Simulation summary

Crystal; System; Method; Remark; pKa value at 25 °C; Standard reaction Gibbs energy at 25 °C [kJ/mol]
the aqueous equilibrium [Fe(C6H4O2)(H2O)4]⁺ ⇌ [Fe(C6H4O2)(OH)(H2O)3] + H⁺; ligand, in any protonation state: catecholate; ωB97M-V/SMD//B3LYP-D4 with no outer waters and a literature proton hydration energy; "this method missed its lab check; the method's mean absolute error on like measurements is 4.1 log units; a ligand is largely a radical, so the oxidation state is only formal"; 7.8; 44.7
[HfF₂(OH)₂(H₂O)₂] = [HfF₂(OH)₃(H₂O)]⁻ + H⁺ in aqueous solution; -; ωB97M-V/SMD//B3LYP-D4 with 12 explicit outer waters; "this method missed its lab check; the method's mean absolute error on like measurements is 1.6 log units"; 3.4; 19.2